r2SCAN meta-GGA gives a (010) slab of CoNbHfSi2 [No. 12] (film thickness 5.7 Å) a surface energy σ of 2.66 J m-2.

OFR2 gives a neutral Cs vacancy (VCs) (site 2 of 2) in Cs3As2Cl9 [No. 164] (28-atom supercell, referenced to the pure elements) (remark: doubtful: it includes the strain energy of another functional's geometry) a defect formation energy of 4.81 eV.

DFT (PBEsol) predicts that the (001) surface of MnTe2 [Pa-3] (6.3 Å film) has an average nearest-neighbor distance of 2.569 angstrom, a film thickness (nucleus to nucleus) of 5.260 angstrom and a min. internuclear distance of 2.557 angstrom.

EV93 gives a (110) slab of RhMnHf2 [No. 225] (film thickness 11.2 Å) a total magnetic moment per atom of 0.25 μB/atom.

HSE06 hybrid DFT gives a neutral I vacancy in a sheet of AcTlI (24-atom cell) a calculated max. energy gap near E_F of 0.343 eV, a calculated E_gap (HOMO-LUMO) of 0.343 eV, a total magnetization of the cell of 1 μB and a largest atomic spin magnetic moment of 0.061 μB.

GW (G₀W₀@r2SCAN) predicts that NbTaAl2O8 [No. 8] has a calculated max. energy gap near E_F of 5.989 eV and a calculated E_gap (HOMO-LUMO) of 5.989 eV.

HSE06 hybrid DFT gives a neutral Sc vacancy (VSc) in IrRuTaSc [No. 216] (32-atom supercell) a near-Fermi-level density of states (DOS, window half-width ≈ 0.4 eV) of 0.584 states/eV per atom.

HSE06 hybrid DFT predicts that a (001) slab of Tl2BeGeTe4 [No. 121] (film thickness 6.5 Å) has a CBM depth below vacuum of 4.20 eV.

HSE06 hybrid DFT predicts that NiCu [R-3m] has a near-Fermi-level density of states (DOS, window half-width ≈ 0.2 eV) of 0.424 states/eV per atom, a spin polarization near E_F of -49.40 % and a largest atomic spin magnetic moment of 0.901 μB.

SCAN+rVV10 predicts that a neutral O vacancy (VO) (site 3 of 4) in TiHfGe2O8 [No. 3] (24-atom supercell, referenced to the pure elements) (remark: doubtful: it includes the strain energy of another functional's geometry) has a defect formation energy of 4.49 eV.

DFT (PBEsol) gives tribarium tungstate [No. 148] a static dielectric constant ε_0 of 16.7.

DFT-LDA predicts that a neutral Sr antisite on the Mg site (SrMg) (5-fold site) in Sn4GaMg3Sr2 [No. 115] (30-atom supercell, referenced to the pure elements) (remark: doubtful: it includes the strain energy of another functional's geometry) has a defect formation energy of 0.18 eV.

r2SCAN meta-GGA predicts that a (010) slab of AlCuSTe [No. 9] (film thickness 15.9 Å) has a surface energy σ of 0.43 J m-2.

r2SCAN meta-GGA gives a (110) slab of half-Heusler RhHfAs [No. 216] (film thickness 6.4 Å) a calculated bandgap energy of 0.00 eV.

DFT (PBEsol) gives a (100) slab of Au8Co [No. 139] (film thickness 4.3 Å) (remark: not the ground state) a calculated bandgap energy of 0.00 eV.

r2SCAN+D3(BJ) gives a neutral S vacancy (VS) (next to 3 Al and 1 Ga) in AlGaS3 [No. 36] (30-atom supercell) a mean outward relaxation of the nearest neighbours around the defect of -0.113 angstrom and a maximum change in position of a host atom of 0.974 angstrom.

HSE06 hybrid DFT predicts that Sn3Se4 [No. 166] has a calculated bandgap energy of 0.00 eV.

TM predicts that a neutral Fe vacancy (site 2 of 3) in Ti4Fe3Pd [P4/mmm] (32-atom cell, from the pure elements) (remark: doubtful: it includes the strain energy of another functional's geometry) has a defect formation energy of 1.71 eV.

Experimentally, Cu2ZnSiS4 (Pmn21) has a band gap of 2.97 eV (wurtz-stannite, 300 K, indirect). evGW0@r2SCAN predicts that Cu2ZnSiS4 [Pmn21] has a calculated max. energy gap near E_F of 2.302 eV and a calculated E_gap (HOMO-LUMO) of 2.302 eV.

DFT-LDA gives HfZrTiPtAu2Al3 [Pm] a calculated bandgap energy of 0.00 eV.

BEEF-vdW gives Mn substituting for Sc (MnSc) in Pt9CrSc2 [No. 123] (1/4 substitution) a near-Fermi-level density of states (DOS, window half-width ≈ 0.4 eV) of 0.861 states/eV per atom, a spin polarization near E_F of 30.66 %, a total magnetization of the cell of 9.068 μB and a largest atomic spin magnetic moment of 3.854 μB.

HSE06 hybrid DFT predicts that a (11-20) slab of InAuCo [No. 156] (film thickness 8.9 Å) has a total magnetic moment per atom of 0.61 μB/atom.

HISS+SOC predicts that a (0001) slab of Ga2Au2Sb [No. 194] (film thickness 19.2 Å) has an electron work function of 4.19 eV.

DFT (PBEsol) gives ZnBeS2 [No. 122] an effective mass of electrons of 0.39 m₀.

WC gives a freestanding sheet of Mg2SeI2 a calculated max. energy gap near E_F of 2.736 eV and a calculated E_gap (HOMO-LUMO) of 2.736 eV.

r2SCAN meta-GGA predicts that a neutral Ti antisite on the Rh site (TiRh) in Rh2Ti2Y [No. 139] (25-atom supercell) has a near-Fermi-level density of states (DOS, window half-width ≈ 0.4 eV) of 0.906 states/eV per atom.

DFT-LDA gives a freestanding sheet of In6TeS2Se3 [No. 8] (2L) an effective mass of electrons of 0.16 m₀.

PBEsol+SOC predicts that a (111) slab of WNb [No. 227] (film thickness 7.4 Å) has an electron work function of 3.54 eV.

SevenNet-0 (machine-learned potential) predicts that a (11-20) slab of In3CuCo [No. 156] (film thickness 4.4 Å) has a surface energy σ of 0.67 J m-2.

DFT (PBEsol) predicts that Lu substituting for Sc (LuSc) in Heusler GaCu2Sc (1/8 substitution) has a substitutional energy of 0.27 eV.

SCAN+rVV10 gives ordered InAs0.6Sb0.4 [No. 12] a near-Fermi-level density of states (DOS, window half-width ≈ 0.2 eV) of 0.533 states/eV per atom.

PET-MAD-S 1.6 (machine-learned potential) predicts that Ti6Si2CN2 [No. 5] has a formation energy of -0.92 eV per atom.